First-principles data

We ran r2SCAN+rVV10 on As1 Bi1 S3 (Pnma, no. 62) and found that its valence-band separation E_v1 − E_v2 is 0.05 eV. When Au4 Fr1 Rb3 (R3̄m, no. 166) is calculated with DFT-r2SCAN, the valence-band separation E_v1 − E_v2 is 1.54 eV. When C₁₃H₁₂ClNO (P2₁, no. 4) is calculated with r2SCAN+rVV10, the valence-band separation E_v1 − E_v2 is 0.00 eV. When C₁₆H₁₂O₅S (P1̄, no. 2) is calculated with r2SCAN+rVV10, the valence-band separation E_v1 − E_v2 is 0.22 eV. When O4 Rh1 Sb1 (Imma, no. 74) is calculated with DFT-r2SCAN, the valence-band separation E_v1 − E_v2 is 0.00 eV. When Al1 Ge1 O3 (P3̄1m, no. 162) is calculated with DFT-r2SCAN, the valence-band separation E_v1 − E_v2 is 0.73 eV. We ran r2SCAN+rVV10 on elpasolite Cs₂NaDyCl₆ and found that its valence-band separation E_v1 − E_v2 is 0.00 eV. When CdHCl3 (P21/m) is calculated with r2SCAN+rVV10, the valence-band separation E_v1 − E_v2 is 0.04 eV. We ran DFT-r2SCAN on Ag3 P11 (Cm, no. 8) and found that its valence-band separation E_v1 − E_v2 is 0.50 eV. When Ca2SnSe4 (Pnma) is calculated with r2SCAN+rVV10, the valence-band separation E_v1 − E_v2 is 0.00 eV. When NaInW2O8 (P2/c) is calculated with DFT-r2SCAN, the valence-band separation E_v1 − E_v2 is 0.04 eV. We ran DFT-r2SCAN on scheelite-type BaWO4 (I41/a) and found that its valence-band separation E_v1 − E_v2 is 0.00 eV. We ran r2SCAN+rVV10 on Ca1 Cl6 Rb1 Rh1 (P312, no. 149) and found that its valence-band separation E_v1 − E_v2 is 0.01 eV. When Br1 In1 O3 Ra2 (P4/nmm, no. 129) is calculated with DFT-r2SCAN, the valence-band separation E_v1 − E_v2 is 0.00 eV. When lithium aluminum disulfide (Pna2₁, no. 33) is calculated with DFT-r2SCAN, the valence-band separation E_v1 − E_v2 is 0.00 eV. We ran DFT-r2SCAN on K3NaH4 (Cmmm) and found that its valence-band separation E_v1 − E_v2 is 0.06 eV.